{"formula": "ordered Mg0.75Cd0.25F2", "sg": "Immm", "xc": "DFT-r2SCAN", "static dielectric constant ε0": 6.0}
{"formula": "Hf3Ge3N8", "sg": "R-3m", "case": "-3% biaxial strain in the (11-20) plane", "xc": "DFT-r2SCAN", "static dielectric constant ε0": 23.0}
{"formula": "YMoN3", "sg": "Ama2", "case": "-1.5% biaxial strain parallel to (010)", "xc": "DFT-PBEsol", "static dielectric constant ε0": 23.7}
{"formula": "cinnabar-type HgSe", "sg": "P3221", "xc": "DFT-r2SCAN", "static dielectric constant ε0": 18.1, "experimental value": "HgSe (F-43m): static permittivity = 25.6 (reflectivity)"}
{"formula": "HfSn3S7Se", "sg": "R3m", "xc": "DFT-PBEsol", "remark": "doubtful", "static dielectric constant ε0": 22.2}
{"formula": "K2CdSnS4", "sg": "I-42m", "case": "+1% biaxial strain parallel to (110)", "xc": "DFT-PBEsol", "static dielectric constant ε0": 9.4}
{"formula": "ordered Mg0.2Zn0.8Te0.6Se0.4", "sg": "P1", "xc": "DFT-PBEsol", "static dielectric constant ε0": 10.5}
{"formula": "Ba2SrTeS2", "sg": "Cm", "xc": "DFT-PBEsol", "static dielectric constant ε0": 15.5}